DFT results

When monoclinic P21/c ZrO2 doped with 12.5% Ti on the cation sites (epitaxially strained to the (001) plane of the polar phase at -2% biaxial strain, in its own lowest-energy orientation, single Zr28Ti4O64 SQS) is calculated with HSE06 on r2SCAN+rVV10 geometries (remark: not checked against measurements), the offset of the highest occupied level from that of the polar Pca2_1 film, aligned at the anions is -0.08 eV and the conduction-band-minimum shift from the polar Pca21 film's value, anion-aligned is 0.01 eV.

When Ca-doped antipolar orthorhombic Pbca Hf0.5Zr0.5O2 with 6.25% Ca on the cation sites and 3.12% charge-compensating O vacancies on the O sites (epitaxially strained to the (111) plane of the polar phase at 0% biaxial strain, in its own lowest-energy orientation, single Hf15Zr15Ca2O62 SQS) is calculated with HSE06 on r2SCAN+rVV10 geometries (remark: not checked against measurements), the offset of the highest occupied level from that of the polar Pca2_1 film, aligned at the anions is -0.12 eV and the conduction-band-minimum shift from the polar Pca21 film's value, anion-aligned is 0.08 eV.

When P42/nmc tetragonal HfO2, Al on 12.5% of cation sites, compensating O vacancies on 3.12% of O sites (epitaxially strained to the (001) plane of the polar phase at -2% biaxial strain, in its own lowest-energy orientation, single Hf28Al4O62 SQS) is calculated with HSE06 on r2SCAN+rVV10 geometries (remark: not checked against measurements; a more distorted form of the stress-free polar phase is lower; the tetragonal cell is distorted, and is tetragonal only on average), the offset of the highest occupied level from that of the polar Pca2_1 film, aligned at the anions is -0.13 eV and the conduction-band-minimum shift from the polar Pca21 film's value, anion-aligned is 0.31 eV.

When Ti-doped antipolar orthorhombic Pbca HfO2 with 6.25% of the cation sites occupied by Ti (epitaxially strained to the (001) plane of the polar phase at +1% biaxial strain, in its own lowest-energy orientation, single Hf30Ti2O64 SQS) is calculated with HSE06 on r2SCAN+rVV10 geometries (remark: not checked against measurements), the offset of the highest occupied level from that of the polar Pca2_1 film, aligned at the anions is -0.11 eV and the conduction-band-minimum shift from the polar Pca21 film's value, anion-aligned is -0.11 eV.

We ran HSE06 on r2SCAN+rVV10 geometries on Pca2₁ HfO2 with 12.5% Sc on cation sites, compensated by vacancies on 3.12% of O sites (epitaxially strained to the (111) plane of the polar phase at -2% biaxial strain, in its own lowest-energy orientation, single Hf28Sc4O62 SQS) (remark: not checked against measurements) and found that its offset of the highest occupied level from that of the polar Pca2_1 film, aligned at the anions is 0.00 eV and its conduction-band-minimum shift from the polar Pca21 film's value, anion-aligned is 0.01 eV.

When monoclinic (P21/c) ZrO2 with uncompensated vacancies on 1.56% of the O sites (clamped to the polar phase's (001) plane at -2% biaxial strain, in its own lowest orientation, Zr32O63 cell) is calculated with HSE06 on r2SCAN+rVV10 geometries (remark: not checked against measurements), the offset of the highest occupied level from that of the polar Pca2_1 film, aligned at the anions is -0.02 eV and the conduction-band-minimum shift from the polar Pca21 film's value, anion-aligned is -0.20 eV.

We ran HSE06 on r2SCAN+rVV10 geometries on P21/c ZrO2 (epitaxial constraint: polar phase (011), biaxial strain -3%, orientation chosen by lowest energy for this phase) (remark: not checked against measurements) and found that its offset of the highest occupied level from that of the polar Pca2_1 film, aligned at the anions is -0.13 eV and its conduction-band-minimum shift from the polar Pca21 film's value, anion-aligned is -0.15 eV.

We ran HSE06 on r2SCAN+rVV10 geometries on (Al, Ta) co-doped monoclinic ZrO2 (P21/c) with 6.25% Al and 6.25% Ta on the cation sites (epitaxially strained to the (001) plane of the polar phase at -2% biaxial strain, in its own lowest-energy orientation, single Zr28Al2Ta2O64 SQS) (remark: not checked against measurements) and found that its offset of the highest occupied level from that of the polar Pca2_1 film, aligned at the anions is -0.06 eV and its conduction-band-minimum shift from the polar Pca21 film's value, anion-aligned is -0.24 eV.

When monoclinic (P21/c) Hf0.5Zr0.5O2 with Ba on 3.12% of the cation sites and compensating vacancies on 1.56% of the O sites (clamped to the polar phase's (111) plane at +3% biaxial strain, in its own lowest orientation, one quasi-random Zr16Hf15BaO63 cell) is calculated with HSE06 on r2SCAN+rVV10 geometries (remark: not checked against measurements), the offset of the highest occupied level from that of the polar Pca2_1 film, aligned at the anions is -0.03 eV and the conduction-band-minimum shift from the polar Pca21 film's value, anion-aligned is 0.02 eV.

We ran HSE06 on r2SCAN+rVV10 geometries on Y-doped monoclinic ZrO2 (P21/c) with Y on 12.5% of cation sites and charge-compensating vacancies on 3.12% of O sites (epitaxially strained to the (001) plane of the polar phase at -2% biaxial strain, in its own lowest-energy orientation, single Zr28Y4O62 SQS) (remark: not checked against measurements; a more distorted form of the stress-free polar phase is lower) and found that its offset of the highest occupied level from that of the polar Pca2_1 film, aligned at the anions is -0.16 eV and its conduction-band-minimum shift from the polar Pca21 film's value, anion-aligned is -0.04 eV.

We ran HSE06 on r2SCAN+rVV10 geometries on Pca2₁ Hf0.5Zr0.5O2 with 12.5% Sc on cation sites, compensated by vacancies on 3.12% of O sites (epitaxially strained to the (001) plane of the polar phase at 0% biaxial strain, in its own lowest-energy orientation, single Hf14Zr14Sc4O62 SQS) (remark: not checked against measurements) and found that its offset of the highest occupied level from that of the polar Pca2_1 film, aligned at the anions is 0.00 eV and its conduction-band-minimum shift from the polar Pca21 film's value, anion-aligned is 0.00 eV.

We ran HSE06 on r2SCAN+rVV10 geometries on La-doped antipolar orthorhombic Pbca ZrO2 with 12.5% La on the cation sites and 3.12% charge-compensating O vacancies on the O sites (epitaxially strained to the (001) plane of the polar phase at +2% biaxial strain, in its own lowest-energy orientation, single Zr28La4O62 SQS) (remark: not checked against measurements; the polar phase is strongly distorted) and found that its offset of the highest occupied level from that of the polar Pca2_1 film, aligned at the anions is -0.07 eV and its conduction-band-minimum shift from the polar Pca21 film's value, anion-aligned is -0.03 eV.

When polar orthorhombic (Pca21) Hf0.5Zr0.5O2 with Gd on 12.5% of the cation sites and compensating vacancies on 3.12% of the O sites (clamped to the polar phase's (111) plane at 0% biaxial strain, in its own lowest orientation, one quasi-random Hf14Zr14Gd4O62 cell) is calculated with HSE06 on r2SCAN+rVV10 geometries (remark: not checked against measurements; 4f levels left out), the offset of the highest occupied level from that of the polar Pca2_1 film, aligned at the anions is 0.00 eV and the conduction-band-minimum shift from the polar Pca21 film's value, anion-aligned is 0.00 eV.

When Sr-doped monoclinic Hf0.5Zr0.5O2 (P21/c) with Sr on 3.12% of cation sites and charge-compensating vacancies on 1.56% of O sites (epitaxially strained to the (111) plane of the polar phase at +2% biaxial strain, in its own lowest-energy orientation, single Zr16Hf15SrO63 SQS) is calculated with HSE06 on r2SCAN+rVV10 geometries (remark: not checked against measurements), the offset of the highest occupied level from that of the polar Pca2_1 film, aligned at the anions is -0.08 eV and the conduction-band-minimum shift from the polar Pca21 film's value, anion-aligned is -0.05 eV.

When Pca2₁ HfO2 with 12.5% La on cation sites, compensated by vacancies on 3.12% of O sites (epitaxially strained to the (001) plane of the polar phase at +2% biaxial strain, in its own lowest-energy orientation, single Hf28La4O62 SQS) is calculated with HSE06 on r2SCAN+rVV10 geometries (remark: not checked against measurements; the polar phase is strongly distorted), the offset of the highest occupied level from that of the polar Pca2_1 film, aligned at the anions is -0.02 eV and the conduction-band-minimum shift from the polar Pca21 film's value, anion-aligned is 0.04 eV.

We ran HSE06 on r2SCAN+rVV10 geometries on polar orthorhombic (Pca21) Hf0.5Zr0.5O2 (epitaxially strained to the (011) plane of the polar phase at +2% biaxial strain, in its own lowest-energy orientation, single Hf16Zr16O64 SQS) (remark: not checked against measurements) and found that its offset of the highest occupied level from that of the polar Pca2_1 film, aligned at the anions is 0.00 eV and its conduction-band-minimum shift from the polar Pca21 film's value, anion-aligned is 0.00 eV.